DFT results

Within PBEsol+D3(BJ), the As_{Bi} defect in BGO (Bi4Ge3O12) (1 out of 8) (remark: doubtful: it includes the strain energy of another functional's geometry) is found to have a ΔE_sub of 1.19 eV.
Within DFT-PBEsol, the Pd_{Hf} defect in Hf2Si (I4/mcm) (1 out of 16) is found to have a DOS near EF (about ±0.4 eV) of 0.572 states/eV per atom.
Within optB86b-vdW, zincblende CdS is found to have a computed largest spacing between adjacent energy levels near the Fermi level of 0.984 eV and a computed electronic gap between occupied and empty levels of 0.984 eV. Measurements on CdS (F-43m) find a band gap of 2.4 eV (sphalerite).
The Hf_{V} defect in IrCr3V4 (P4/mmm) (1 out of 16) was studied in DFT (LDA) (remark: doubtful: it includes the strain energy of another functional's geometry), where its ΔE_sub equals 0.74 eV.